Calculated properties

Compound; Symmetry; Case; Functional; Remark; Ionisation energy [eV]; expt.
ordered Sn₀.₅Ge₀.₅Se; Pmc2₁, #26; 2D form, 1-layer slab; LDA; doubtful; 4.89; -
ordered ZnS₀.₂Se₀.₈; I4̄m2, #119; (100) slab, 7.9 Å thick; PBEsol; -; 5.72; -
MoSe₂; -; 2D form; PBEsol+U; -; 5.35; -
KI; -; (001) thin film, thickness: approx. 10 Å; PBE+D3; -; 5.77; -
AlBN₂; Pmc2₁, #26; (010) slab, 20.1 Å thick; vdW-DF; -; 5.24; -
SiO₂; Pna2₁, #33; (010) slab, 10.6 Å thick; r2SCAN; -; 8.35; SiO2 (amorphous): ionisation energy = 9.4 eV
wurtzite ZnTe; -; (112̄0) slab, 8.6 Å thick; HSE06@PBE; -; 5.83; ZnTe (cubic): ionisation energy = 5.76 eV (298 K, photoelectric threshold)
BaSeO3; P21/m; (010) surface, 8.5 Å film; HSE06@PBE; -; 6.99; -
ordered Sn₀.₂₅Si₀.₂₅Ge₀.₅; P3m1, #156; (112̄0) slab, 6.2-Å-thick slab passivated with hydrogen; WC; -; 4.95; -
CdI₂; R3̄m, #166; 2D form, 2 monolayers; PBE+D3(BJ); -; 6.25; -
Ag₂O₃; Fdd2, #43; (010) slab, 12.9 Å thick; r²SCANh+D4; doubtful: the step to a band edge, which was taken from another method's bands, may not hold here; 7.41; -
ordered In₀.₂₅Ga₀.₇₅Se₀.₅S₀.₅; Pm, #6; 2D form, 1-layer slab; PBE; -; 5.77; -